{"formula": "TaMn₄Au", "sg": "F4̄3m, cubic", "xc": "MACE-MPA-0 (machine-learned potential)", "Hill shear modulus [GPa]": 77.44, "VRH Young's modulus [GPa]": 203.0, "elastic tensor component C11 [GPa]": 279.9, "elastic tensor component C12 [GPa]": 127.7, "elastic tensor component C44 [GPa]": 78.34, "polycrystalline Poisson's ratio ν (Hill average)": 0.310}
{"formula": "Ru4Ni5", "sg": "I4/mmm", "xc": "MACE-MPA-0 (machine-learned potential)", "Hill shear modulus [GPa]": 111.7, "VRH Young's modulus [GPa]": 287.9, "elastic tensor component C11 [GPa]": 388.2, "elastic tensor component C12 [GPa]": 123.6, "elastic tensor component C13 [GPa]": 166.9, "elastic tensor component C33 [GPa]": 349.6}